| Formula | Space group | System | observed | Method | Remark | Enthalpy of formation [eV/atom] |
|---|---|---|---|---|---|---|
| GeSnC2 | R3m, #160 | - | - | PBE | - | 0.7 |
| WMoSe2Te2 | Pm | - | - | rev-vdW-DF2 | - | -0.4 |
| Ca4SeS3O12 | Pm, #6 | - | - | PBE | - | -2.1 |
| epsilon-indium monoselenide | - | - | InSe (phase not stated): formation enthalpy = -28 kcal/mol (298 K) | LDA | doubtful: it includes the strain energy of another functional's geometry | -0.5 |
| NaBaP | P-62m, #189 | - | - | MACE-MPA-0 (machine-learned potential) | - | -0.8 |
| Ge5S2Te3 | Cm, #8 | - | - | PET-OMAD-S (machine-learned potential) | - | -0.1 |
| NbMoS2Se2 | Pm, #6 | - | - | rev-vdW-DF2 | - | -1.0 |
| Ba2PbTi3O9 | P3m1 | - | - | MACE-MPA-0 (machine-learned potential) | - | -3.0 |
| Ga4AlIn3P8 | Pm | - | - | r2SCAN | doubtful: it includes the strain energy of another functional's geometry | -0.5 |
| LaLu3N4 | Pm-3m, #221 | - | - | optB88-vdW | doubtful: it includes the strain energy of another functional's geometry | -1.9 |
| TiNbCu4 | Amm2 | - | - | WC | doubtful: it includes the strain energy of another functional's geometry | 0.0 |
| MoWS4 | C2/m, #12 | - | - | r2SCAN | doubtful: it includes the strain energy of another functional's geometry | -1.0 |
| Ga2TeSe | P3m1, #156 | - | - | MACE-MPA-0+D3(BJ) (machine-learned potential) | - | -0.4 |
| Cs2PtClF5 | I4mm | - | - | r2SCAN+SOC | - | -2.3 |
| Ga4Te2SeS | - | 2D sheet | - | PBEsol | - | -0.4 |
| Ni2Pd2GeSi3 | Pm, #6 | - | - | LDA | doubtful: it includes the strain energy of another functional's geometry | -0.5 |
| Ti5C2N3 | R-3m, #166 | - | - | PET-OMat-S (machine-learned potential) | - | -1.4 |
| NiMg | Pm-3m | - | - | SevenNet-l3i5 (machine-learned potential) | - | -0.2 |
| ScAl3N4 | Pm-3m, #221 | - | - | PET-OMAD-S (machine-learned potential) | - | -1.4 |
| BiSb3SeTe5 | Cm, #8 | 2D sheet, layer count 1 | - | r2SCAN+rVV10 | doubtful: it includes the strain energy of another functional's geometry | -0.1 |
| WCrO6 | P4cc, #103 | - | - | LDA | - | -2.2 |
| Ga3Sb2P | Imm2, #44 | - | - | PET-OMat-S (machine-learned potential) | - | -0.2 |
| MnPtSe4 | - | 2D sheet | - | PBE | - | -0.4 |
| GeBiSbSe4 | R3m | - | - | r2SCAN+rVV10 | doubtful: it includes the strain energy of another functional's geometry | -0.3 |